[LDA] barium and tungsten co-doped tetragonal-phase ZrO₂ (P42/nmc), at 6.25% and 6.25% of cation sites, respectively, unstressed, disorder represented by a single Zr₂₈Ba₂W₂O₆₄ quasirandom cell (remark: the same calculation in r2SCAN+rVV10 missed its lab check; the tetragonal cell is distorted, and is tetragonal only on average): relative energy with respect to the ferroelectric Pca2_1 phase = -30.2 meV per formula unit
[rev-vdW-DF2] antiparallel CdI₂-type ZnBr₂ bilayer along the AbC AcB → AbC BaC sliding path, anion positions in capital letters, lowest atomic plane first (remark: not checked against measurements; sensitive to the choice of valence shells): shear-type domain boundary energy (Frenkel-Kontorova) = 0.379 eV/nm, tensile domain-wall energy per unit length in the FK model = 0.685 eV/nm, tensile domain wall thickness in the FK model = 5.59 nm
[r²SCAN] Mo₃Si in #223, one C atom captured by the Mo monovacancy, C with 1 Si and 5 Mo neighbors (remark: rough, from a coarse k-mesh): defect relaxation volume = -5.5 Å^3
[r²SCAN on r²SCAN+rVV10 geometries] γ-InSe (R3m) with 6.25 % of the In atoms substituted by Cd, i.e. 1.1×10²¹ Cd per cm³, bulk layered, fixed cell of the undoped crystal (r2SCAN+rVV10), periodic neutral dopants, lower-half site (along z) with 3 Se and 1 In nearest neighbors, 3m site, SOC excluded (remark: not checked against measurements; another form is close in energy, and other methods may prefer it): Cd contribution to the conduction band minimum = 1.0 %, minority-minus-majority spin splitting of the conduction band minimum (CBM) = 0.006 eV
[DD-RSH-CAM] rhombohedral LaAlO3 in R-3c, Be on La's site: d_min(Be–O), q = +1 = 1.65 Å, displacement of Be from the lattice site in charge state +1 = 1.23 Å, d_min(Be–O), q = 0 = 1.55 Å, displacement of Be from the lattice site in charge state 0 = 1.41 Å, d_min(Be–O), q = -1 = 1.54 Å, displacement of Be from the lattice site in charge state -1 = 1.41 Å
[r²SCAN] Ru2Si in Pnma, free-standing 0.79 nm diameter [010] nanowire, 15 atoms per repeat, as Ru10Si5 (remark: not checked against measurements; magnetic here, unlike the bulk, perhaps spuriously): energy ΔE above the bulk crystalline phase (T = 0 K) = 1.150 eV per atom, surface excess energy based on nominal area at 0 K = 2.79 J m-2
[r²SCAN on HSE06 geometries] A-type La₂O₃, vacancy–F defect pair (V_O–F_O), charge -2, spin 3/2, on the O site with 6 La at a mean 2.73 Å and the O site with 4 La at a mean 2.39 Å, about Cs symmetry, nucleus: O with 4 La at 2.30 to 2.48 Å, 4.63 Å from the atom with the most spin (remark: the ground state is unsure; in a test radical the isotropic part was over 25% off the all-electron value): ¹⁷O A_iso = -2.55 MHz, ¹⁷O anisotropic hfi parameter (A∥ − a)/2 = 1.10 MHz
[r²SCAN molecular dynamics] α-quartz SiO2(0001) with 9.7 geminal silanols per nm², then modified (OH replaced by Cl: 0.7 per nm²), recoil ejection of SiCl(OH) from the surface, kick along the outward normal to the group SiCl(OH) as a whole, which has 2 Si-O bonds to the surface and whose Si lies 1.60 Å below the highest atom, 1.44 nm² cell at 0 K (remark: not checked against measurements; a weaker kick already tears the group apart; the threshold for a recoil of one of its atoms alone could be quite different): recoil ejection threshold for Si leaving as SiO(OH) = 21.3 eV
[HSE06 ΔSCF on r²SCAN+rVV10 geometries] hydroxylated monoclinic HfO2(-111), with 2.3 terminal OH and 2.3 bridging OH per nm², surface Hf atom (bonded to 6 O and H, and to C of the adsorbate; 1.6 Å below the adsorbate-free surface's top heavy atom) beside intact adsorbed HfCp2Me2, coverage 0.76 per nm² (remark: its lab check passed, but had no case like this; less sure for a transition metal in a compound): binding energy offset of the hafnium 4f7/2 photoemission peak from the substrate's own peak = 0.20 eV
[r²SCAN] zincblende ZnS, antisite S on the Zn sublattice, charge +2, Cs symmetry, further mode above the host's phonon bands: the 4th highest of 7 calculated, largest on an S with 4 Zn as neighbours (remark: the structure may be metastable in r2SCAN; the ground state's spin is unsure; the defect has a further local mode, which wasn't calculated): mode frequency (harmonic) = 378 cm^-1
[B2GP-PLYP-D3(BJ)//ωB97X-D3(BJ)] gas-phase ion-pair formation e⁻ + MgCp(tBu) → MgCp⁻ + tBu⁺ + e⁻ (remark: not checked against measurements): reaction threshold energy from thermochemistry at 0 K = 7.86 eV
[rev-vdW-DF2//r²SCAN+rVV10] hydroxylated α-phase Al₂O₃(0001) at 15.3 bridging OH per nm², reaction O-H* + O-Al(acac)2* → (O)2Al(acac)* + Hacac (later ligand exchange; following O-H* + Al(acac)3 → O-Al(acac)2* + Hacac; the grafted Al is bonded to one O and two OH of the surface), simulation cell of area 1.37 nm² (remark: r2SCAN+rVV10 missed its lab check on barriers): energy barrier = 0.62 eV, Ea,rev (from adsorbed products) = 0.22 eV
[PBEsol on HSE06 geometries] 4H-SiC, Ag dopant on a Si site, 4H polytype, charge -2, spin 1/2, on the hexagonal site of Si, about C1 symmetry, nucleus: Si with 4 C at 1.83 to 1.90 Å, 4.94 Å from the atom with the most spin: Voronoi spin population of the atom = 0.020 electrons
[HSE06 ΔSCF on r²SCAN+rVV10 geometries] bare (101̄0)-oriented β-Si₃N₄ surface, surface N atom (bonded to 2 Si, and to Si of the adsorbate; level with the adsorbate-free surface's top heavy atom) beside reacted SiMe3Cl (split into C3H9Si (on N) and Cl (on Si)), 0.76 nm⁻² coverage (remark: its lab check passed, but had no case like this; other products may be lower): N 1s binding energy (referenced to the vacuum level of the adsorbate-free surface, calibrated to one measured line) = 402.98 eV, binding energy offset of the nitrogen 1s photoemission peak from the substrate's own peak = -0.61 eV
[r²SCAN] amorphous In-Ga-Zn oxide (In:Ga:Zn = 10:1:1), O atom (bonded to 3 In and 1 Ga; 2.79 Å from the defect) at an O vacancy (charge 0; the missing O was bonded to 2 Ga and 1 Zn; nearest metals Ga at 1.5 Å, Ga at 1.7 Å, Zn at 2.1 Å, Ga at 3.2 Å and In at 3.5 Å) (remark: not checked against measurements; a learned potential made the glass; it may ionize in a larger cell; with the core hole its sign may differ): initial-state O 1s core-level shift (CLS) from the mean O binding energy in the defect-free film = 0.33 eV, initial-state O 1s core-level shift (CLS) from the same atom's binding energy in the pristine structure = -0.04 eV
[HSE06 on r²SCAN geometries] amorphous 3:2:1 indium-gallium-zinc oxide, O atom (bonded to 3 In and 1 Ga; 3.01 Å from the defect) at interstitial H (charge +1; as a hydroxyl; nearest metals In at 2.6 Å, In at 2.6 Å, Ga at 2.6 Å, Ga at 2.7 Å and In at 3.0 Å) (remark: such values missed their lab check; a learned potential made the glass): ¹⁷O C_Q = 3.29 MHz